First-principles data

Task: estimate the PBEsol+DMFT at 600 K, paramagnetic result for MnNbO4 (manganese niobium oxide) in P-1 (double counting: following, kelvin: 600).
Answer: DMFT spectral gap in the paramagnetic state 1.6 eV, largest persistent on-site moment along one axis in the paramagnetic DMFT solution 3.9 μ_B and maximum root-mean-square z component of the instantaneous local moment in DMFT 3.96 μ_B

Q: What does PBEsol+DMFT at 600 K with a fixed double counting, paramagnetic give for TaMnP in P-62m (double counting: fixed, kelvin: 600)?
A: The DMFT spectral gap in the paramagnetic state is 0.0 eV, the DMFT mass renormalization is 2.7, the coefficient of the T-linear electronic heat capacity per formula unit in DMFT is 32.3 mJ/(mol K²), the largest persistent on-site moment along one axis in the paramagnetic DMFT solution is 1.2 μ_B and the maximum root-mean-square z component of the instantaneous local moment in DMFT is 2.22 μ_B.

Task: estimate the PBEsol+DMFT at 600 K, paramagnetic result for quadruple perovskite Mn7NaO12 in Im-3 (double counting: following, kelvin: 600).
Answer: DMFT spectral gap in the paramagnetic state 0.0 eV, largest persistent on-site moment along one axis in the paramagnetic DMFT solution 3.9 μ_B and maximum root-mean-square z component of the instantaneous local moment in DMFT 4.03 μ_B

Task: estimate the PBEsol+DMFT at 600 K with a fixed double counting, paramagnetic result for η-CMn3Mo3 (double counting: fixed, kelvin: 600).
Answer: DMFT spectral gap in the paramagnetic state 0.0 eV, DMFT mass renormalization 2.3, coefficient of the T-linear electronic heat capacity per formula unit in DMFT 36.2 mJ/(mol K²), long-time local moment from DMFT 1.4 μ_B and instantaneous local moment (DFT+DMFT) 2.51 μ_B

Task: estimate the PBEsol+DMFT at 600 K with a fixed double counting, paramagnetic result for Ti2CoNi intermetallic in Fm-3m (double counting: fixed, kelvin: 600).
Answer: DMFT spectral gap in the paramagnetic state 0.0 eV, DMFT mass renormalization 1.4, coefficient of the T-linear electronic heat capacity per formula unit in DMFT 15.1 mJ/(mol K²), largest persistent on-site moment along one axis in the paramagnetic DMFT solution 0.4 μ_B and maximum root-mean-square z component of the instantaneous local moment in DMFT 1.64 μ_B

Q: What does PBEsol+DMFT at 600 K with a fixed double counting, paramagnetic give for Ti2Fe2Co2InSn in R-3m (double counting: fixed, kelvin: 600)?
A: The DMFT spectral gap in the paramagnetic state is 0.0 eV, the DMFT mass renormalization is 1.9, the coefficient of the T-linear electronic heat capacity per formula unit in DMFT is 41.1 mJ/(mol K²), the largest persistent on-site moment along one axis in the paramagnetic DMFT solution is 0.5 μ_B and the maximum root-mean-square z component of the instantaneous local moment in DMFT is 1.79 μ_B.

Task: estimate the PBEsol+DMFT at 600 K with a fixed double counting, paramagnetic result for tetragonal Fe3B in I-4 (double counting: fixed, kelvin: 600).
Answer: DMFT spectral gap in the paramagnetic state 0.0 eV, DMFT mass renormalization 2.5, coefficient of the T-linear electronic heat capacity per formula unit in DMFT 47.1 mJ/(mol K²), long-time local moment from DMFT 1.2 μ_B and instantaneous local moment (DFT+DMFT) 2.13 μ_B

Task: estimate the PBEsol+DMFT at 600 K, paramagnetic result for K2ScCrO4 in R-3m (double counting: following, kelvin: 600).
Answer: DMFT spectral gap in the paramagnetic state 2.9 eV, largest persistent on-site moment along one axis in the paramagnetic DMFT solution 3.0 μ_B and maximum root-mean-square z component of the instantaneous local moment in DMFT 3.10 μ_B

Q: What does PBEsol+DMFT at 600 K with U = 5.6 eV, paramagnetic give for calcium chromite in Fd-3m (u: 5.6, double counting: following, kelvin: 600)?
A: The DMFT spectral gap in the paramagnetic state is 3.1 eV, the largest persistent on-site moment along one axis in the paramagnetic DMFT solution is 2.9 μ_B and the maximum root-mean-square z component of the instantaneous local moment in DMFT is 3.08 μ_B.

Task: estimate the PBEsol+DMFT at 600 K with a fixed double counting, paramagnetic result for LiCo3Rh4 in Im-3m (double counting: fixed, kelvin: 600).
Answer: DMFT spectral gap in the paramagnetic state 0.0 eV, DMFT mass renormalization 3.5, coefficient of the T-linear electronic heat capacity per formula unit in DMFT 215.5 mJ/(mol K²), largest persistent on-site moment along one axis in the paramagnetic DMFT solution 1.5 μ_B and maximum root-mean-square z component of the instantaneous local moment in DMFT 1.89 μ_B

Task: estimate the PBEsol+DMFT at 600 K with a fixed double counting, paramagnetic result for tellurohauchecornite (BiNi9S8Te).
Answer: DMFT spectral gap in the paramagnetic state 0.0 eV, DMFT mass renormalization 1.4, coefficient of the T-linear electronic heat capacity per formula unit in DMFT 36.9 mJ/(mol K²), maximum root-mean-square z component of the instantaneous local moment in DMFT 1.05 μ_B and largest persistent on-site moment along one axis in the paramagnetic DMFT solution 0.2 μ_B

Task: estimate the PBEsol+DMFT at 600 K with a fixed double counting, paramagnetic result for KNi4Se2Te2 in I4/mmm (double counting: fixed, kelvin: 600).
Answer: DMFT spectral gap in the paramagnetic state 0.0 eV, DMFT mass renormalization 1.7, coefficient of the T-linear electronic heat capacity per formula unit in DMFT 34.6 mJ/(mol K²), largest persistent on-site moment along one axis in the paramagnetic DMFT solution 0.2 μ_B and maximum root-mean-square z component of the instantaneous local moment in DMFT 1.04 μ_B

Q: What does PBEsol+DMFT at 600 K, paramagnetic give for SrLaTiO4 (strontium lanthanum titanium oxide) in Cmcm (double counting: following, kelvin: 600)?
A: The DMFT spectral gap in the paramagnetic state is 0.0 eV, the DMFT mass renormalization is 2.2, the coefficient of the T-linear electronic heat capacity per formula unit in DMFT is 25.7 mJ/(mol K²), the largest persistent on-site moment along one axis in the paramagnetic DMFT solution is 0.6 μ_B and the maximum root-mean-square z component of the instantaneous local moment in DMFT is 1.34 μ_B.

Task: estimate the PBEsol+DMFT at 600 K with a fixed double counting, paramagnetic result for NaCo4S5 (sodium cobalt sulfide) in R-3m (double counting: fixed, kelvin: 600).
Answer: DMFT spectral gap in the paramagnetic state 0.0 eV, DMFT mass renormalization 2.5, coefficient of the T-linear electronic heat capacity per formula unit in DMFT 58.8 mJ/(mol K²), largest persistent on-site moment along one axis in the paramagnetic DMFT solution 1.3 μ_B and maximum root-mean-square z component of the instantaneous local moment in DMFT 1.84 μ_B

Task: estimate the PBEsol+DMFT at 600 K with a fixed double counting, paramagnetic result for CsCl-type MnV (double counting: fixed, kelvin: 600).
Answer: DMFT spectral gap in the paramagnetic state 0.0 eV, DMFT mass renormalization 1.3, coefficient of the T-linear electronic heat capacity per formula unit in DMFT 2.6 mJ/(mol K²), largest persistent on-site moment along one axis in the paramagnetic DMFT solution 0.2 μ_B and maximum root-mean-square z component of the instantaneous local moment in DMFT 1.98 μ_B

Task: estimate the PBEsol+DMFT at 600 K with a fixed double counting, paramagnetic result for Ni2CoSe3 (nickel cobalt selenide) in P6_3/mcm (double counting: fixed, kelvin: 600).
Answer: DMFT spectral gap in the paramagnetic state 0.0 eV, DMFT mass renormalization 2.0, coefficient of the T-linear electronic heat capacity per formula unit in DMFT 25.5 mJ/(mol K²), largest persistent on-site moment along one axis in the paramagnetic DMFT solution 0.7 μ_B and maximum root-mean-square z component of the instantaneous local moment in DMFT 1.57 μ_B

Task: estimate the PBEsol+DMFT at 300 K with a fixed double counting, paramagnetic result for MnFeAlB2 (manganese iron aluminum boride) in Cmcm (double counting: fixed, kelvin: 300).
Answer: DMFT spectral gap in the paramagnetic state 0.0 eV, DMFT mass renormalization 2.8, coefficient of the T-linear electronic heat capacity per formula unit in DMFT 48.7 mJ/(mol K²), largest persistent on-site moment along one axis in the paramagnetic DMFT solution 0.7 μ_B and maximum root-mean-square z component of the instantaneous local moment in DMFT 1.97 μ_B

Q: What does PBEsol+DMFT at 600 K, paramagnetic give for Fe2O(PO4) in C2/c (double counting: following, kelvin: 600)?
A: The DMFT spectral gap in the paramagnetic state is 4.2 eV, the largest persistent on-site moment along one axis in the paramagnetic DMFT solution is 4.8 μ_B and the maximum root-mean-square z component of the instantaneous local moment in DMFT is 4.79 μ_B.

Q: What does PBEsol+DMFT at 600 K, paramagnetic give for Ba2VO4 in I4/mmm (double counting: following, kelvin: 600)?
A: The DMFT spectral gap in the paramagnetic state is 0.3 eV, the largest persistent on-site moment along one axis in the paramagnetic DMFT solution is 1.0 μ_B and the maximum root-mean-square z component of the instantaneous local moment in DMFT is 1.56 μ_B.

Q: What does PBEsol+DMFT at 600 K, paramagnetic give for FeMoI5 (iron molybdenum iodide) in Cmme (double counting: following, kelvin: 600)?
A: The DMFT spectral gap in the paramagnetic state is 0.0 eV, the largest persistent on-site moment along one axis in the paramagnetic DMFT solution is 3.9 μ_B and the maximum root-mean-square z component of the instantaneous local moment in DMFT is 3.90 μ_B.

Task: estimate the PBEsol+DMFT at 600 K with J = 0.62 eV and a fixed double counting, paramagnetic result for YCrFeSi2 (yttrium chromium iron silicide) in I-4m2 (j: 0.62, double counting: fixed, kelvin: 600).
Answer: DMFT spectral gap in the paramagnetic state 0.0 eV, largest persistent on-site moment along one axis in the paramagnetic DMFT solution 1.8 μ_B and maximum root-mean-square z component of the instantaneous local moment in DMFT 2.59 μ_B

Task: estimate the PBEsol+DMFT at 600 K with a fixed double counting, paramagnetic result for Co4Ni intermetallic in R-3m (double counting: fixed, kelvin: 600).
Answer: DMFT spectral gap in the paramagnetic state 0.0 eV, DMFT mass renormalization 3.7, coefficient of the T-linear electronic heat capacity per formula unit in DMFT 247.0 mJ/(mol K²), largest persistent on-site moment along one axis in the paramagnetic DMFT solution 1.2 μ_B and maximum root-mean-square z component of the instantaneous local moment in DMFT 1.75 μ_B

Task: estimate the PBEsol+DMFT at 600 K with a fixed double counting, paramagnetic result for ZrMn2Pt3Sb3 in Imm2 (double counting: fixed, kelvin: 600).
Answer: DMFT spectral gap in the paramagnetic state 0.0 eV, largest persistent on-site moment along one axis in the paramagnetic DMFT solution 4.1 μ_B and maximum root-mean-square z component of the instantaneous local moment in DMFT 4.15 μ_B

Task: estimate the PBEsol+DMFT at 600 K with U = 7.5 eV, paramagnetic result for rutile VO2 in P42/mnm (u: 7.5, double counting: following, kelvin: 600).
Answer: DMFT spectral gap in the paramagnetic state 0.0 eV, DMFT mass renormalization 2.3, coefficient of the T-linear electronic heat capacity per formula unit in DMFT 25.1 mJ/(mol K²), largest persistent on-site moment along one axis in the paramagnetic DMFT solution 0.7 μ_B and maximum root-mean-square z component of the instantaneous local moment in DMFT 1.57 μ_B
As measured, VO2 (monoclinic) has a band gap of 0.6 eV (semiconducting phase, approximate value).